Simulation summary

r²SCAN run on CrB-type niobium monoboride (110) surface, terminated by Nb over B finished: outer atoms move out from slab middle (Nb) = -0.14 Å
r²SCAN run on CaNi₂Si₂ (001) surface (I4/mmm), terminated by half a plane of Ca over Si finished: outer atoms move out from slab middle (Ca) = -0.22 Å
r²SCAN run on LaAu (110) surface (Cmcm), terminated by La over Au finished: outer atoms move out from slab middle (La) = -0.22 Å
r²SCAN run on monoclinic yttrium oxide hydroxide (001) surface, terminated by O over H finished: outer atoms move out from slab middle (O) = 0.01 Å
r²SCAN run on Ga₂SiSe (001) surface (I-42d), terminated by half a plane of Ga over SiSe finished: outer atoms move out from slab middle (Ga) = -1.19 Å
r²SCAN run on α-zinc(II) sulfate (100) surface, terminated by O over S and 3 O finished: outer atoms move out from slab middle (O) = -0.02 Å
r2SCAN+rVV10 run on Ba₂Zn (001) surface (I4/mmm), terminated by Ba over Zn finished: outer atoms move out from slab middle (Ba) = 0.04 Å
r²SCAN run on bixbyite thulium sesquioxide (111) surface, terminated by 3 O over 3 O and 3 O finished: outer atoms move out from slab middle (O) = -0.07 Å
r²SCAN run on MgHf₂In₃ (001) surface (Cmmm), terminated by half a plane of MgIn₂ over Hf₂In finished: outer atoms move out from slab middle (Mg) = 0.14 Å, outer atoms move out from slab middle (In) = -0.12 Å
r²SCAN run on Zr3Sb (I-4), (100) surface, ending in ZrSb over Zr finished: outer atoms move out from slab middle (Sb) = 0.09 Å, outer atoms move out from slab middle (Zr) = -0.30 Å
r²SCAN run on α-silver antimony disulfide (102) surface (C2/c), terminated by S over S and Ag₂Sb₂ finished: outer atoms move out from slab middle (S) = -0.29 Å
r²SCAN run on Y₂Ir₃Al (01-12) surface (R-3m), terminated by half a plane of IrAl over Y finished: outer atoms move out from slab middle (Ir) = -0.25 Å, outer atoms move out from slab middle (Al) = -0.08 Å
r²SCAN run on Co₃Ga₂Al (110) surface (P4/mmm), terminated by Co₃Ga₂Al over Co₃Ga₂Al finished: outer atoms move out from slab middle (Ga) = 0.13 Å, outer atoms move out from slab middle (Al) = -0.03 Å, outer atoms move out from slab middle (Co) = -0.01 Å
r²SCAN run on L12 ScIr3 (Pm-3m), (111) surface, ending in ScIr3 over ScIr3 finished: outer atoms move out from slab middle (Sc) = 0.06 Å, outer atoms move out from slab middle (Ir) = -0.09 Å
r²SCAN run on MgTaN₂ (001) surface (I4₁/amd), terminated by MgTaN₂ over MgTaN₂ finished: outer atoms move out from slab middle (N) = 0.03 Å, outer atoms move out from slab middle (Mg) = 0.04 Å, outer atoms move out from slab middle (Ta) = -0.17 Å
r²SCAN run on BiAl₂S₄ (101) surface (P4/nnc), terminated by half a plane of S over half a plane of Al, half a plane of S, S, Al, S and Bi finished: outer atoms move out from slab middle (S) = -0.21 Å
r²SCAN run on Ho₂Ni₂Pb (010) surface (Cmmm), terminated by half a plane of Pb over Ho finished: outer atoms move out from slab middle (Pb) = -0.10 Å
r²SCAN run on LaPdAuGe2 (P4/nmm), (112) surface, ending in Pd over Ge finished: outer atoms move out from slab middle (Pd) = -0.45 Å
r²SCAN run on NiRu2Ga3 (Cmmm), (110) surface, ending in half a plane of Ni over Ga finished: outer atoms move out from slab middle (Ni) = -0.28 Å
r2SCAN+rVV10 run on rubidium cadmium tribromide (001) surface (Pnma), terminated by Br over Rb finished: outer atoms move out from slab middle (Br) = 0.00 Å
r2SCAN+rVV10 run on CuTe2I (P21/c), (10-2) surface, ending in CuI over Te finished: outer atoms move out from slab middle (Cu) = -0.60 Å, outer atoms move out from slab middle (I) = 0.22 Å
r2SCAN+rVV10 run on C12H24Br2FeN24O6 (P-1), (1-10) surface, ending in O (out of NO2) over H (out of 3 H), H, H (out of 3 H), Br (out of BrO), O (out of BrO), 2 H (out of 3 H), 2 H (out of 3 H), H, NO (out of NO2) and C2N finished: outer atoms move out from slab middle (O) = -0.68 Å
r²SCAN run on TaNbC (20-1) surface (C2/m), terminated by Nb over C finished: outer atoms move out from slab middle (Nb) = -0.13 Å
r2SCAN+rVV10 run on Ba₂TiS₄ (100) surface (Pnma), terminated by Ba over 2 S, S, Ti and BaS finished: outer atoms move out from slab middle (Ba) = -0.22 Å